First-principles data

We ran r²SCAN+rVV10 on amorphous hafnium silicon oxynitride (Hf0.62Si0.38O1.687N0.209) (remark: a learned potential made the glass) and found that its Cahill-Pohl minimum thermal conductivity at 300 K is 0.92 W/(m·K), its high-T Cahill-Watson-Pohl minimum thermal conductivity is 1.0 W/(m·K), its compressional wave velocity is 4.81 km/s and its vT is 2.64 km/s. When amorphous aluminum magnesium silicon zirconium oxynitride (Al0.3Mg0.28Si0.27Zr0.15O0.628N0.628) is calculated with r²SCAN+rVV10 (remark: a learned potential made the glass), the Cahill-Pohl minimum thermal conductivity at 300 K is 1.3 W/(m·K), the high-T Cahill-Watson-Pohl minimum thermal conductivity is 1.7 W/(m·K), the compressional wave velocity is 7.62 km/s and the vT is 4.12 km/s. When amorphous Zn46Ge29Sn25 oxide is calculated with r²SCAN+rVV10 (remark: a learned potential made the glass), the Cahill-Pohl minimum thermal conductivity at 300 K is 0.96 W/(m·K), the high-T Cahill-Watson-Pohl minimum thermal conductivity is 1.1 W/(m·K), the compressional wave velocity is 5.02 km/s and the vT is 2.63 km/s. When amorphous Si0.52B0.28Ge0.12Sr0.08Ox is calculated with r²SCAN+rVV10 (remark: a learned potential made the glass), the Cahill-Pohl minimum thermal conductivity at 300 K is 0.90 W/(m·K), the high-T Cahill-Watson-Pohl minimum thermal conductivity is 0.99 W/(m·K), the compressional wave velocity is 4.83 km/s and the vT is 2.84 km/s. When amorphous As11Ge11Se62Te16 is calculated with r²SCAN+rVV10 (remark: a learned potential made the glass; its conductivities tend to be high), the Cahill-Pohl minimum thermal conductivity at 300 K is 0.24 W/(m·K), the high-T Cahill-Watson-Pohl minimum thermal conductivity is 0.25 W/(m·K), the compressional wave velocity is 2.13 km/s and the vT is 1.13 km/s. When amorphous Se0.83In0.17 is calculated with r²SCAN+rVV10 (remark: a learned potential made the glass; its conductivities tend to be high), the Cahill-Pohl minimum thermal conductivity at 300 K is 0.28 W/(m·K), the high-T Cahill-Watson-Pohl minimum thermal conductivity is 0.28 W/(m·K), the compressional wave velocity is 2.32 km/s and the vT is 1.26 km/s. When amorphous Sn57In20Ga14Al9 oxide is calculated with r²SCAN+rVV10 (remark: a learned potential made the glass), the Cahill-Pohl minimum thermal conductivity at 300 K is 0.99 W/(m·K), the high-T Cahill-Watson-Pohl minimum thermal conductivity is 1.1 W/(m·K), the compressional wave velocity is 5.30 km/s and the vT is 2.76 km/s. We ran r²SCAN+rVV10 on amorphous Se0.5Sb0.35Ag0.15 (remark: a learned potential made the glass; its conductivities tend to be high) and found that its Cahill-Pohl minimum thermal conductivity at 300 K is 0.30 W/(m·K), its high-T Cahill-Watson-Pohl minimum thermal conductivity is 0.30 W/(m·K), its compressional wave velocity is 2.47 km/s and its vT is 1.26 km/s. When amorphous Te0.64As0.21Ge0.15 is calculated with r²SCAN+rVV10 (remark: a learned potential made the glass; its conductivities tend to be high), the Cahill-Pohl minimum thermal conductivity at 300 K is 0.25 W/(m·K), the high-T Cahill-Watson-Pohl minimum thermal conductivity is 0.25 W/(m·K), the compressional wave velocity is 2.22 km/s and the vT is 1.22 km/s. When amorphous Si66Ca34 oxynitride with 7% N is calculated with r²SCAN+rVV10 (remark: a learned potential made the glass), the Cahill-Pohl minimum thermal conductivity at 300 K is 1.0 W/(m·K), the high-T Cahill-Watson-Pohl minimum thermal conductivity is 1.2 W/(m·K), the compressional wave velocity is 5.65 km/s and the vT is 3.17 km/s. We ran r²SCAN+rVV10 on amorphous silicon yttrium oxynitride (Si0.9Y0.1O0.818N0.755) (remark: a learned potential made the glass) and found that its Cahill-Pohl minimum thermal conductivity at 300 K is 1.3 W/(m·K), its high-T Cahill-Watson-Pohl minimum thermal conductivity is 1.7 W/(m·K), its compressional wave velocity is 7.62 km/s and its vT is 4.37 km/s. When amorphous Ge0.49Se0.33Sb0.18 is calculated with r²SCAN+rVV10 (remark: a learned potential made the glass; its conductivities tend to be high), the Cahill-Pohl minimum thermal conductivity at 300 K is 0.39 W/(m·K), the high-T Cahill-Watson-Pohl minimum thermal conductivity is 0.40 W/(m·K), the compressional wave velocity is 3.07 km/s and the vT is 1.72 km/s.